Calculations on the (0001) surface of ReAu11Bi6Sb12Te6 (space group P3) with r2SCAN meta-GGA yield a surface energy γ of 0.39 J/m^2. With r2SCAN meta-GGA, we obtain for the (201) surface plane of ZrPtAu (space group P-4m2, no. 115) a surface energy γ of 1.60 J/m^2. Calculations on the (210) surface plane of SnICl (space group Pca21, no. 29) with r2SCAN+rVV10 yield a surface energy γ of 0.19 J/m^2. Calculations on the (111) surface plane of C49 TiSi2 (space group Cmcm, no. 63) with r2SCAN meta-GGA yield a surface energy γ of 1.69 J/m^2. Calculations on the (110) surface plane of NbGaGe (space group Fdd2, no. 43) with r2SCAN meta-GGA yield a surface energy γ of 1.66 J/m^2. With r2SCAN meta-GGA, we obtain for the (001) surface of AuHf8C4PBr7 (space group Cm) a surface energy γ of 0.11 J/m^2. Calculations on the (10-11) surface plane of Sr8Ti7SiO24 (space group R-3, no. 148) with r2SCAN meta-GGA yield a surface energy γ of 1.22 J/m^2. With r2SCAN meta-GGA, we obtain for the (0001) surface plane of Zr19C16As4 (space group R-3m, no. 166) a surface energy γ of 0.15 J/m^2. Calculations on the (11-20) surface plane of wurtzite BAs (space group P63mc, no. 186) with r2SCAN meta-GGA yield a surface energy γ of 1.33 J/m^2. Calculations on the (11-23) surface of La4Ti3O12 (space group R-3) with r2SCAN meta-GGA yield a surface energy γ of 1.19 J/m^2. Calculations on the (001) surface plane of KTi6C4O4 (space group P21/m, no. 11) with r2SCAN meta-GGA yield a surface energy γ of 0.48 J/m^2. Calculations on the (114) surface of BeCdSn2As4 (space group I-42m) with r2SCAN+rVV10 (remark: may be polar) yield a surface energy γ of 0.86 J/m^2. With r2SCAN meta-GGA, we obtain for the (312) surface plane of Pd4AuHg3 (space group P4/mmm, no. 123) a surface energy γ of 1.10 J/m^2. Calculations on the (111) surface of Zr6Pd16Si7 (space group Fm-3m) with r2SCAN meta-GGA yield a surface energy γ of 1.87 J/m^2. Calculations on the (10-11) surface plane of Mo3N2 (space group R-3m, no. 166) with r2SCAN meta-GGA yield a surface energy γ of 2.65 J/m^2. With r2SCAN meta-GGA, we obtain for the (112) surface plane of Mg2CdP2 (space group I-42d, no. 122) a surface energy γ of 0.59 J/m^2.